DFT results

Crystal & Symmetry & Theory & Remark & Highest phonon wavenumber at q = 0 (without LO–TO splitting) [cm^-1] \\
\hline
PtS6Sn2 & C2/m, #12 & rVV10 & without LO-TO splitting & 316 \\
ordered LaP0.2As0.8 & Immm, #71 & PBEsol & without LO-TO splitting & 233 \\
CsBeBr3 & Cmc21 & PBEsol & without LO-TO splitting & 546 \\
NiRh2Zn3 & P-3m1, #164 & MACE-MPA-0 (machine-learned potential) & without LO-TO splitting & 220 \\
CoNi3Pd & R3m, #160 & PBEsol & without LO-TO splitting & 297 \\
Ag2AlF5 & Immm, #71 & PBEsol & without LO-TO splitting & 578 \\
CaPPt & P6_3/mmc, #194 & SevenNet-l3i5 (machine-learned potential) & without LO-TO splitting & 244 \\
HfP2Sc2 & P4/mbm, #127 & MACE-MPA-0 (machine-learned potential) & without LO-TO splitting & 260 \\
MnNi5Pt4 & P4/m, #83 & SevenNet-l3i5 (machine-learned potential) & without LO-TO splitting & 228 \\
Hf3Pd2Ru & P4/mmm, #123 & PET-OMat-S (machine-learned potential) & without LO-TO splitting & 176 \\
Au5Ag4In2 & Pbam & r2SCAN & without LO-TO splitting & 157 \\
Cr2Ag2SbS6 & C2/m & SevenNet-l3i5 (machine-learned potential) & without LO-TO splitting & 359 \\
As4GaIn4Sb & Imm2, #44 & SevenNet-l3i5 (machine-learned potential) & without LO-TO splitting & 218 \\
CuMoTi2 & Fm-3m, #225 & EAM (force field) & without LO-TO splitting & 240 \\
Zr4RuRh & P4/mmm & PET-OMAD-S (machine-learned potential) & without LO-TO splitting & 234 \\
Ge2NSc2Ti2 & I4/mmm, #139 & PET-MAD-S 1.6 (machine-learned potential) & without LO-TO splitting & 677 \\
LaNbSi3 & P6_3/mmc, #194 & PBEsol & without LO-TO splitting & 472 \\
Nb2Mo3 & C2/m & PET-OMat-S (machine-learned potential) & without LO-TO splitting & 243 \\
AlCu2InS4 & I-42m, #121 & PBEsol & without LO-TO splitting & 448 \\